First-principles data

- titanium(III) nitride in Fm-3m, Ta randomly substituted for Ti, 24% of Ti sites, equivalent to 12.0 per 100 total lattice sites: DFT-PBEsol typical Ta–Ta NN distance 3.02 Å, typical nearest-neighbor distance from Ta to Ti 2.99 Å, typical nearest-neighbor distance from Ta to N 2.13 Å, typical Ti–Ti NN distance 2.96 Å, typical nearest-neighbor distance from Ti to N 2.09 Å, typical N–N NN distance 2.97 Å